{"formula": "Hf2Ti2CN3", "sg": "P-3m1", "xc": "HSE06", "remark": "without LO-TO splitting", "maximum zone-center phonon frequency (no LO-TO splitting) [cm⁻¹]": 739}
{"formula": "In2PbBr6", "sg": "R3", "xc": "rVV10", "remark": "without LO-TO splitting", "maximum zone-center phonon frequency (no LO-TO splitting) [cm⁻¹]": 210}
{"formula": "Sn7C", "sg": "Pmm2", "case": "+1.5% uniaxial strain along [001]", "xc": "PBEsol", "remark": "without LO-TO splitting", "maximum zone-center phonon frequency (no LO-TO splitting) [cm⁻¹]": 485}
{"formula": "Mg2SnSiN4", "sg": "I-42m", "xc": "PBEsol", "remark": "without LO-TO splitting", "maximum zone-center phonon frequency (no LO-TO splitting) [cm⁻¹]": 775}
{"formula": "Ba2SeH2", "sg": "P-3m1", "case": "at 8 GPa", "xc": "BLYP", "remark": "without LO-TO splitting", "maximum zone-center phonon frequency (no LO-TO splitting) [cm⁻¹]": 870}
{"formula": "AlVO4", "sg": "F-43m", "case": "-1% biaxial strain in the (001) plane", "xc": "LDA", "remark": "without LO-TO splitting", "maximum zone-center phonon frequency (no LO-TO splitting) [cm⁻¹]": 1058}
{"formula": "InGaAsSb", "sg": "P21/m", "case": "on the lattice of InGaPSb", "xc": "PET-MAD-S 1.6 (machine-learned potential)", "remark": "without LO-TO splitting", "maximum zone-center phonon frequency (no LO-TO splitting) [cm⁻¹]": 222}
{"formula": "Ta4WN5", "sg": "P-6m2", "xc": "PBEsol", "remark": "without LO-TO splitting", "maximum zone-center phonon frequency (no LO-TO splitting) [cm⁻¹]": 621}